Computed values

Q: What does r²SCAN give for Li3VS4 (P-43m)?
A: The max. k_t² is 0.1 %, the maximum longitudinal piezoelectric coefficient d33 is 3.8 pC/N, the highest longitudinal piezoelectric stress constant is 0.03 C m⁻², the max. clamped-film piezoelectric constant e31,f is 0.04 C m⁻², the g33,max is 107.5 mV m/N and the largest ratio of the squared effective piezoelectric coefficient e31,f to the absolute permittivity is 0.0 GPa.

Task: estimate the r²SCAN result for Na5(HPO4)(PO4) (Pmn21).
Answer: max. k_t² 43.7 %, maximum longitudinal piezoelectric coefficient d33 53.3 pC/N, highest longitudinal piezoelectric stress constant 1.17 C m⁻², max. clamped-film piezoelectric constant e31,f 0.96 C m⁻², g33,max 476.2 mV m/N and largest ratio of the squared effective piezoelectric coefficient e31,f to the absolute permittivity 11.9 GPa

Task: estimate the r²SCAN result for cadmium hydroxyfluoride (Pmn2₁).
Answer: max. k_t² 1.0 %, maximum longitudinal piezoelectric coefficient d33 5.2 pC/N, highest longitudinal piezoelectric stress constant 0.27 C m⁻², max. clamped-film piezoelectric constant e31,f 0.29 C m⁻², g33,max 78.9 mV m/N and largest ratio of the squared effective piezoelectric coefficient e31,f to the absolute permittivity 1.3 GPa

Task: estimate the r²SCAN result for sodium hydroxide (Cm).
Answer: max. k_t² 9.3 %, maximum longitudinal piezoelectric coefficient d33 17.9 pC/N, highest longitudinal piezoelectric stress constant 0.57 C m⁻², max. clamped-film piezoelectric constant e31,f 0.50 C m⁻², g33,max 244.0 mV m/N and largest ratio of the squared effective piezoelectric coefficient e31,f to the absolute permittivity 3.6 GPa